the product complex of the gas-phase ligand exchange NiCl2 + Al(CH3)3 → Ni(CH3)Cl + Al(CH3)2Cl, triplet
functional: PBE0-D3(BJ)//ωB97X-D3(BJ)
remark: not checked against measurements
relative enthalpy ΔH at 298 K (isolated reactants taken as zero): -164.3 kJ/mol

reactant adduct of the vapor-phase abstraction step InCl3 + CH3 → InCl2 + CH3Cl, doublet
functional: r2SCAN-D4//ωB97X-D3(BJ)
remark: not checked against measurements
relative enthalpy ΔH at 298 K (isolated reactants taken as zero): -46.3 kJ/mol

reactant complex of the gas-phase reaction Si(CH3)3(NHSi(CH3)3) + Si(OH)(OSiH3)3 → Si(CH3)3(OSi(OSiH3)3) + Si(CH3)3(NH2), singlet; second reactant: a molecular model of a lone silanol; surface modeled: silica
functional: ωB97M-V//ωB97X-D3(BJ)
remark: not checked against measurements
relative enthalpy ΔH at 298 K (isolated reactants taken as zero): -42.9 kJ/mol

reactant-side complex (gas-phase protolysis, RhCl(PF3)2 + CH3OH → Rh(CH3O)(PF3)2 + HCl), singlet
functional: ωB97M-V//ωB97X-D3(BJ)
remark: not checked against measurements
relative enthalpy ΔH at 298 K (isolated reactants taken as zero): -114.3 kJ/mol

reactant complex of the gas-phase abstraction Al(CH3CH(CH3)O)(CH3)2 + CH3 → Al(CH3CH(CH2)O)(CH3)2 + CH4, doublet
functional: r2SCAN-D4//ωB97X-D3(BJ)
remark: not checked against measurements
relative enthalpy ΔH at 298 K (isolated reactants taken as zero): -29.8 kJ/mol

intermediate of the gas-phase ligand exchange Mo(CH2CHCH2)Cp(CO)2 + AlH3 → MoH(CH2CHCH2)(CO)2 + AlH2Cp, singlet, with both the old and the new bonds
functional: PBE0-D3(BJ)//ωB97X-D3(BJ)
remark: not checked against measurements
relative enthalpy ΔH at 298 K (isolated reactants taken as zero): -39.8 kJ/mol

exit-channel complex of the gas-phase Co(CH2CHCH2)(CO)3 + Si2H6 → Co(SiH3)(CO)3 + SiH3CH2CHCH2 silylation, singlet
functional: PW6B95-D3(BJ)//ωB97X-D3(BJ)
remark: not checked against measurements
relative enthalpy ΔH at 298 K (isolated reactants taken as zero): -53.7 kJ/mol

an intermediate of the gas-phase ligand exchange CuCl + AlH(CH3)2 → CuH + Al(CH3)2Cl, singlet, with both the old and the new bonds
functional: ωB97M-V//ωB97X-D3(BJ)
remark: not checked against measurements
relative enthalpy ΔH at 298 K (isolated reactants taken as zero): -182.7 kJ/mol

entrance-channel complex of the gas-phase AlCl3 + SiH2I2 → AlCl2I + SiH2ClI exchange reaction, singlet
functional: PBE0-D3(BJ)//ωB97X-D3(BJ)
remark: not checked against measurements
relative enthalpy ΔH at 298 K (isolated reactants taken as zero): -50.3 kJ/mol

reaction intermediate of ZrCl4 + Al(C2H5)3 → Zr(C2H5)Cl3 + Al(C2H5)2Cl (ligand exchange, gas phase), singlet, with both the old and the new bonds
functional: r2SCAN-D4//ωB97X-D3(BJ)
remark: not checked against measurements
relative enthalpy ΔH at 298 K (isolated reactants taken as zero): -82.5 kJ/mol

reactant-side complex (gas-phase protolysis, RhCl(CO)2 + N2H4 → Rh(NH2NH)(CO)2 + HCl), singlet
functional: PBE0-D3(BJ)//ωB97X-D3(BJ)
remark: not checked against measurements
relative enthalpy ΔH at 298 K (isolated reactants taken as zero): -157.6 kJ/mol

the reactant complex of the gas-phase protolysis WOCl4 + N2H4 → WO(NH2NH)Cl3 + HCl, singlet
functional: PW6B95-D3(BJ)//ωB97X-D3(BJ)
remark: not checked against measurements
relative enthalpy ΔH at 298 K (isolated reactants taken as zero): -96.0 kJ/mol

reactant complex of the gas-phase abstraction Ni(acac)2 + Cl → Ni(CH3C(O)CHC(CH2)O)(acac) + HCl, quartet; acac: acetylacetonate
functional: ωB97M-V//ωB97X-D3(BJ) (ωB97X-V for some structures)
remark: not checked against measurements; a ground state's spin is unsure
relative enthalpy ΔH at 298 K (isolated reactants taken as zero): -116.2 kJ/mol

reactant complex of the gas-phase ligand exchange Ru(C2H5)Cp(CO)2 + AlH3 → RuH(C2H5)(CO)2 + AlH2Cp, singlet
functional: ωB97M-V//ωB97X-D3(BJ)
remark: not checked against measurements
relative enthalpy ΔH at 298 K (isolated reactants taken as zero): -50.1 kJ/mol

entrance-channel complex of the gas-phase SiH3N(CH3)2 + BH3 → SiH4 + BH2N(CH3)2 exchange reaction, singlet
functional: ωB97M-V//ωB97X-D3(BJ)
remark: not checked against measurements
relative enthalpy ΔH at 298 K (isolated reactants taken as zero): -132.1 kJ/mol

product complex for the gas-phase ligand-exchange reaction ZrF4 + AlI3 → ZrF3I + AlFI2, singlet
functional: PBE0-D3(BJ)//ωB97X-D3(BJ)
remark: not checked against measurements
relative enthalpy ΔH at 298 K (isolated reactants taken as zero): -123.5 kJ/mol

pre-reaction complex of the gas-phase protolysis TaCl5 + HN(CH3)2 → Ta(N(CH3)2)Cl4 + HCl, singlet
functional: r2SCAN-D4//ωB97X-D3(BJ)
remark: not checked against measurements
relative enthalpy ΔH at 298 K (isolated reactants taken as zero): -121.2 kJ/mol

product complex of the gas-phase reaction SiCl3(CH2CH2CH3) + Si(NH2)4 → Si(NH2)3(NHSiCl2(CH2CH2CH3)) + HCl, singlet; second reactant: a molecular model of an amino group; surface modeled: silicon nitride
functional: PBE0-D3(BJ)//ωB97X-D3(BJ)
remark: not checked against measurements
relative enthalpy ΔH at 298 K (isolated reactants taken as zero): -36.4 kJ/mol

reactant complex of the gas-phase ligand exchange MoOCl4 + SiH3N(CH3)2 → MoO(N(CH3)2)Cl3 + SiH3Cl, singlet
functional: PW6B95-D3(BJ)//ωB97X-D3(BJ)
remark: not checked against measurements
relative enthalpy ΔH at 298 K (isolated reactants taken as zero): -56.3 kJ/mol

reactant-side complex (gas-phase protolysis, MoO2F2 + HCOOH → MoO2(HCOO)F + HF), singlet
functional: ωB97M-V//ωB97X-D3(BJ)
remark: not checked against measurements
relative enthalpy ΔH at 298 K (isolated reactants taken as zero): -60.4 kJ/mol

the reactant complex of the gas-phase abstraction GaF3 + SiH3 → GaF2 + SiH3F, doublet
functional: ωB97M-V//ωB97X-D3(BJ)
remark: not checked against measurements
relative enthalpy ΔH at 298 K (isolated reactants taken as zero): -42.4 kJ/mol

reactant complex (Ru(C6H6) + Si(OH)(NH2)3 → RuH(OSi(NH2)3)(C6H6), gas phase), triplet; second reactant: a molecular model of a silanol on nitride; surface modeled: silicon nitride
functional: r2SCAN-D4//ωB97X-D3(BJ) (ωB97X-V for some structures)
remark: not checked against measurements
relative enthalpy ΔH at 298 K (isolated reactants taken as zero): -129.7 kJ/mol

product complex of the gas-phase protolysis Ni(CH2CHCH2)Cp + HCl → NiCpCl + CH3CHCH2, singlet
functional: ωB97M-V//ωB97X-D3(BJ)
remark: not checked against measurements
relative enthalpy ΔH at 298 K (isolated reactants taken as zero): -96.3 kJ/mol

the reactant complex of the gas-phase ligand exchange Rh(acac)(cod) + Al(CH3)3 → Rh(CH3)(cod) + Al(acac)(CH3)2, singlet; acac: acetylacetonate, cod: 1,5-cyclooctadiene
functional: PW6B95-D3(BJ)//ωB97X-D3(BJ)
remark: not checked against measurements
relative enthalpy ΔH at 298 K (isolated reactants taken as zero): -70.2 kJ/mol

reactant-side complex (gas-phase protolysis, WOF4 + HCOOH → WO(HCOO)F3 + HF), singlet
functional: PBE0-D3(BJ)//ωB97X-D3(BJ)
remark: not checked against measurements
relative enthalpy ΔH at 298 K (isolated reactants taken as zero): -81.7 kJ/mol

the reactant complex of the gas-phase ligand exchange Ir(C2H4)2Cp + AlH3 → IrH(C2H4)2 + AlH2Cp, singlet
functional: r2SCAN-D4//ωB97X-D3(BJ)
remark: not checked against measurements
relative enthalpy ΔH at 298 K (isolated reactants taken as zero): -78.1 kJ/mol

the reactant complex of the gas-phase protolysis NbCl5 + (CH3)2NNH2 → Nb(CH3N(CH3)NH)Cl4 + HCl, singlet
functional: ωB97M-V//ωB97X-D3(BJ)
remark: not checked against measurements
relative enthalpy ΔH at 298 K (isolated reactants taken as zero): -107.8 kJ/mol

gas-phase encounter complex of Si(OCH3)3(CH2CH2CH3) and SiF(OSiH3)3 leading to SiF(OCH3)2(CH2CH2CH3) and Si(OCH3)(OSiH3)3, singlet; second reactant: a molecular model of a fluoride; surface modeled: silica
functional: ωB97M-V//ωB97X-D3(BJ)
remark: not checked against measurements
relative enthalpy ΔH at 298 K (isolated reactants taken as zero): -37.5 kJ/mol

entrance-channel complex of the gas-phase RuF5 + Al(CH3)3 → Ru(CH3)F4 + Al(CH3)2F exchange reaction, quartet
functional: r2SCAN-D4//ωB97X-D3(BJ)
remark: not checked against measurements
relative enthalpy ΔH at 298 K (isolated reactants taken as zero): -121.0 kJ/mol

product complex of the gas-phase protolysis MoH2Cp2 + N2H4 → MoH2(NH2NH)Cp + CpH, singlet
functional: r2SCAN-D4//ωB97X-D3(BJ)
remark: not checked against measurements
relative enthalpy ΔH at 298 K (isolated reactants taken as zero): 69.2 kJ/mol

product complex of the gas-phase ligand exchange Rh(C2H4)2Cp + AlH3 → RhH(C2H4)2 + AlH2Cp, singlet
functional: r2SCAN-D4//ωB97X-D3(BJ)
remark: not checked against measurements
relative enthalpy ΔH at 298 K (isolated reactants taken as zero): -85.3 kJ/mol

reactant complex of the gas-phase reaction Ru(C2H5)Cp(CO)2 + Si(OH)4 → Ru(OSi(OH)3)(C2H5)(CO)2 + CpH, singlet; second reactant: a molecular model of a silanol, in a model with no Si-H; surface modeled: silica
functional: PW6B95-D3(BJ)//ωB97X-D3(BJ)
remark: not checked against measurements
relative enthalpy ΔH at 298 K (isolated reactants taken as zero): -26.0 kJ/mol